[r²SCAN+rVV10] glassy SiO2 of low density, one N2 molecule, at one cell's bottleneck, in a ring of 8 Si and 8 O atoms, centred 2.37 Å from the nearest atom of the undisturbed glass, closest contact N to O 2.64 Å, at the transition state (remark: the glass is a bond-switching model): total Bader charge of the molecule = -0.02 e, intramolecular bond distance = 1.112 angstrom, Δr_max of the host atoms = 0.40 angstrom, strain energy of the glass network = 0.25 eV